## Si dangling bond (backed by two Si and one O) with added Br near the interface of SiO2 on Si0.75Ge0.25(001) strained to Si, within Si₀.₇₅Ge₀.₂₅, 0.8 Å from interface no. 2
HSE06 hybrid DFT results
remark: one site in one model; the site was built around H, so may be tight; a lower structure may be missing; not checked against measurements
ΔE(passivation) with Br₂ molecules as the source or sink of atoms, for ε_F at midgap in Si₀.₇₅Ge₀.₂₅ (negative values exothermic): -0.33 eV
passivation energy using HBr, liberating 1/2 H₂, negative when exothermic, with E_F at gap centre of Si₀.₇₅Ge₀.₂₅: 0.21 eV

## Ni-site Cu at the (111) twin boundary in NiSi (MnP structure type), solute swapped for a Ni atom 1.6 Å from the plane of the boundary, one per 1.14 nm² of boundary area
r2SCAN meta-GGA results
remark: not checked against measurements
E_seg relative to a substitutional site in bulk NiSi (negative if bound): -0.54 eV